## MgZn3Si4N8 (space group P1, triclinic)
PBE results
theoretical density: 4.341 g/cm3
average distance from each atom to its closest neighbor: 1.830 Å
a-axis lattice constant: 5.064 Å
unit cell dimension b: 5.289 Å
c-axis lattice parameter: 6.353 Å
average distance between Mg and its 4 nearest neighbours: 2.089 Å

## ZnS (space group Cm), Li substituting for Zn (site 5 of 5), 1 in 15
PBEsol results
substitutional energy: 0.51 eV

## CuPt-ordered GaP0.5As0.5, neutral vacant Ga site (next to 3 As and 1 P), 28-atom cell, μ_i = μ_i(pure element)
PW91 results
remark: doubtful: it includes the strain energy of another functional's geometry
E_f: 3.18 eV

## SrIn2Ag intermetallic (space group P4/mmm, tetragonal)
PBEsol results
a-axis lattice constant: 3.528 Å
c-axis lattice parameter: 7.914 Å
theoretical density: 7.166 g/cm3
average distance from each atom to its closest neighbor: 3.080 Å
average distance between In and its 5 nearest neighbours: 3.008 Å